{"formula": "NiKO2", "sg": "P-1", "xc": "r²SCAN+U", "formation energy per atom [eV atom⁻¹]": -1.3}
{"formula": "Zr2RhMnTe2", "sg": "P-4m2", "xc": "r²SCAN+rVV10", "compression modulus [GPa]": 147}